Calculated properties

1. diamond cubic Si in Fd-3m, Mg on Si's site, charge 0, spin 1, about C3v symmetry, nucleus: Si with 4 Si at 2.35 to 2.36 Å, 3.69 Å from the atom with the most spin, mean of 6 alike: HSE06 (remark: the isotropic part lacks core polarization) weakest principal silicon-29 hyperfine coupling -4.90 MHz, intermediate-magnitude principal value of the ²⁹Si hyperfine tensor -5.12 MHz, ²⁹Si principal hyperfine coupling constant of largest magnitude -12.2 MHz